CuRhF6 in Cm, #8 by OFR2 => near-Fermi-level density of states (DOS, window half-width ≈ 0.4 eV) 0.503 states/eV per atom, spin polarization near the Fermi level -45.22 %, maximum local spin moment 0.956 Bohr magnetons